formula & symmetry & case & theory & result & lab value \\
\hline
NiAs-type ScTe & P6_3/mmc & (0001) in-plane biaxial strain of +3%, no out-of-plane cell relaxation & DFT (PBEsol) & average nearest-neighbor distance 2.965 Å; shortest Te nearest-neighbour distance 2.965 Å; longest Te–neighbour distance in the first coordination sphere 2.965 Å & - \\
tetragonal Ta2NbRu3 & P4/mmm & applied [100]–[001] shear of +2.25% & DFT (PBEsol) & average nearest-neighbor distance 2.668 Å; shortest Ru nearest-neighbour distance 2.622 Å; longest Ru–neighbour distance in the first coordination sphere 3.207 Å & - \\
hexagonal Tl & P6_3/mmc & - & DFT (PBEsol) & average nearest-neighbor distance 3.378 Å; unit-cell edge length a 3.491 Å; cell parameter along the c axis 5.422 Å; mean distance between the thallium site and the 12 closest atoms 3.434 Å & a = 3.456, c = 5.531 Å (alpha, hcp, 293 K) \\
Ca2Mg4SbBi3 & P3m1 & on the lattice of Ca2Mg4AsBi3 & DFT (r2SCAN) & average nearest-neighbor distance 2.934 Å; mean distance between the antimony site and the 7 closest atoms 3.014 Å & - \\
tetragonal NaAgSe & P4/nmm & (001) in-plane biaxial strain of +1.5%, no out-of-plane cell relaxation & DFT-LDA & average nearest-neighbor distance 2.802 Å; shortest Ag nearest-neighbour distance 2.734 Å; longest Ag–neighbour distance in the first coordination sphere 3.187 Å & - \\
tetragonal NbOCl3 & P4_2/mnm & (001) in-plane biaxial strain of -3.6%, no out-of-plane cell relaxation & r2SCAN+D3(BJ) & average nearest-neighbor distance 2.181 Å; shortest Cl nearest-neighbour distance 2.268 Å; longest Cl–neighbour distance in the first coordination sphere 2.547 Å & - \\
monoclinic ZrSiO4 & C2 & at the lattice parameters of GeSiO4 & DFT (PBE) & average nearest-neighbor distance 1.706 Å; mean distance between the zirconium site and the 4 closest atoms 1.948 Å & - \\
double perovskite Cs2AgInBr6 & Fm-3m & at the lattice parameters of Cs2AgBiBr6 & DFT (PBEsol) & average nearest-neighbor distance 2.991 Å; mean distance between the indium site and the 6 closest atoms 2.734 Å & - \\
tetragonal Cu2ZnSnSe4 & I-4 & at the lattice parameters of Cu2ZnSnS4 & DFT (PBEsol) & average nearest-neighbor distance 2.298 Å; mean distance between the selenium site and the 4 closest atoms 2.332 Å & - \\
L12 Pt3Ga & Pm-3m & +4.5% uniaxial deformation along [001], cell otherwise fixed & DFT (PBE) & average nearest-neighbor distance 2.785 Å; shortest Ga nearest-neighbour distance 2.785 Å; longest Ga–neighbour distance in the first coordination sphere 2.849 Å & - \\
tetragonal Sn3STe2 & I4/mmm & at the lattice parameters of Ge3STe2 & DFT (r2SCAN) & average nearest-neighbor distance 2.802 Å; mean distance between the tin site and the 6 closest atoms 2.908 Å & - \\
MgZn4O5 & I-4m2 & +3% biaxial strain in the (110) plane, other dimensions held & DFT (PBEsol) & average nearest-neighbor distance 2.012 Å; shortest O nearest-neighbour distance 2.009 Å; longest O–neighbour distance in the first coordination sphere 2.019 Å & - \\
tetragonal Hg5S2Se2Te & I-4m2 & at the lattice parameters of Cd5S2Se2Te & DFT (r2SCAN) & average nearest-neighbor distance 2.630 Å; mean distance between the mercury site and the 4 closest atoms 2.651 Å & - \\
CrS2 & Fd-3m & +3% biaxial strain in the (001) plane, other dimensions held & DFT (PBEsol) & average nearest-neighbor distance 2.328 Å; shortest S nearest-neighbour distance 2.328 Å; longest S–neighbour distance in the first coordination sphere 2.341 Å & - \\
orthorhombic ZrGeTe4 & Cmc2_1 & applied [100]–[001] shear of +2.25% & r2SCAN+D3(BJ) & average nearest-neighbor distance 2.731 Å; shortest Ge nearest-neighbour distance 2.678 Å; longest Ge–neighbour distance in the first coordination sphere 2.855 Å & - \\
LaTiO2Se & P4/mmm & on the lattice of LaTiO2S & DFT (PBE) & average nearest-neighbor distance 2.246 Å; mean distance between the selenium site and the 2 closest atoms 2.395 Å & - \\
monoclinic V6O13 & C2/m & (001) in-plane biaxial strain of -1.5%, no out-of-plane cell relaxation & DFT (PBE) & average nearest-neighbor distance 1.749 Å; shortest O nearest-neighbour distance 1.640 Å; longest O–neighbour distance in the first coordination sphere 2.071 Å & - \\
tetragonal Mo3Nb3CN5 & P4mm & at the lattice parameters of Ta3Nb3CN5 & DFT (PBEsol) & average nearest-neighbor distance 2.180 Å; mean distance between the molybdenum site and the 6 closest atoms 2.200 Å & - \\
cubic MgBNi3 & Pm-3m & at the lattice parameters of MgCNi3 & DFT (PBE) & average nearest-neighbor distance 2.068 Å; mean distance between the boron site and the 6 closest atoms 1.910 Å & - \\
ZrMoS4 & - & nanosheet, biaxial in-plane strain ε = +1.2% & DFT (PBE) & average nearest-neighbor distance 2.469 Å; thickness d from the bottommost to the topmost atom 3.156 Å; shortest S nearest-neighbour distance 2.445 Å; longest S–neighbour distance in the first coordination sphere 2.639 Å & - \\
Mg2C2O3Se3 & C2 & on the lattice of Mg2C2O3S3 & DFT (PBE) & average nearest-neighbor distance 1.599 Å; average first-shell bond length around the Se site 1.928 Å & - \\
monoclinic Sc2BiFeO6 & Cm & (001) in-plane biaxial strain of +2%, no out-of-plane cell relaxation & DFT (PBEsol) & average nearest-neighbor distance 1.948 Å; shortest Sc nearest-neighbour distance 1.960 Å; longest Sc–neighbour distance in the first coordination sphere 2.110 Å & - \\
cubic FeCoAgPb & F-43m & at the lattice parameters of FeCoCuPb & DFT (PBE) & average nearest-neighbor distance 2.679 Å; mean distance between the silver site and the 8 closest atoms 2.679 Å & - \\
hexagonal MoN & P6_3/mmc & -4.5% uniaxial deformation along [0001], cell otherwise fixed & DFT (PBE) & average nearest-neighbor distance 2.129 Å; shortest N nearest-neighbour distance 2.117 Å; longest N–neighbour distance in the first coordination sphere 2.165 Å & - \\